First-principles data

Formula  Case  Method  Mean Bader charge of Ge [e]  Mean Bader charge of Hf [e]  Mean Bader charge of Zr [e]  Mean Bader charge of O [e]
germanium-doped Hf0.5Zr0.5O2, antipolar orthorhombic phase (Pbca), dopant concentration 6.25% of cation sites  clamped to the polar phase's (111) plane at +3% biaxial strain, in its own lowest orientation, one quasi-random Hf15Zr15Ge2O64 cell  r²SCAN+rVV10  2.46  2.73  2.69  -1.35